Calculations on Fe3PtNi4 (space group C2/m) with PET-OMat-S (machine-learned potential) (remark: without LO-TO splitting) yield a highest phonon wavenumber at q = 0 (without LO–TO splitting) of 263 cm^-1. Calculations on PAt3 (space group R-3, no. 148) with PET-MAD-S 1.6+D3(BJ) (machine-learned potential) (remark: doubtful: it relaxed to a cell whose proportions differ from the given one's by over 8%) yield a Voigt–Reuss–Hill shear modulus of 5.97 GPa, a VRH Young's modulus of 14.48 GPa, an elastic stiffness c11 of 19.28 GPa, an elastic stiffness c12 of 4.50 GPa, an elastic stiffness c13 of 3.38 GPa and an elastic stiffness c33 of 15.25 GPa. Calculations on Ti5W (space group P6/mmm) with DFT-LDA (remark: doubtful: it includes the strain energy of another functional's geometry) yield a ΔH_f of 0.1 eV atom⁻¹. Calculations on La2Cu3ZnSn4 (space group P-4m2, no. 115) with PET-OMat-S (machine-learned potential) (remark: without LO-TO splitting) yield a highest phonon wavenumber at q = 0 (without LO–TO splitting) of 210 cm^-1.